First-principles data

HSE06 run on Mg5CdZn2O8 (P4/mmm, #123), at 2.5 GPa finished: calculated energy band gap = 2.5 eV
LDA run on Cd4SSe3 (P-43m, #215) finished: calculated energy band gap = 0.4 eV
LDA run on Mg2La2Ag3AuAl2 (C2, #5) finished: calculated energy band gap = 0.0 eV
evGW0@r2SCAN run on Cd3Mg3Se5Te (P3m1) finished: calculated energy band gap = 2.4 eV
r2SCAN run on zinc-blende CdS, +2.25% shear strain between [001] and [110] finished: calculated energy band gap = 1.5 eV [observed: unstrained CdS (cubic, F-43m): band gap 2.5 eV (298 K)]
PBEsol run on Ca4S3Se (P4/mmm), at 1.5 GPa finished: calculated energy band gap = 2.0 eV
r2SCAN run on Y3MgPt4Sb4 (P-43m) finished: calculated energy band gap = 0.0 eV
vdW-DF run on Cu2CdSnSSe3 (Cm) finished: calculated energy band gap = 0.0 eV
r2SCAN run on TiTaHfAl5 (P4/mmm, #123) finished: calculated energy band gap = 0.0 eV
HSEsol+SOC run on V3Mo2Rh (P4/mmm) finished: calculated energy band gap = 0.0 eV
SCAN0 run on rock-salt MgSe (Fm-3m, #225), -3% biaxial strain in the (001) plane, other dimensions held finished: calculated energy band gap = 3.8 eV [observed: unstrained MgSe (zinc blende, F-43m): band gap 4.05 eV (300 K)]
HSE06 run on GdCuO2 (P63/mmc), at 4.5 GPa finished: calculated energy band gap = 3.8 eV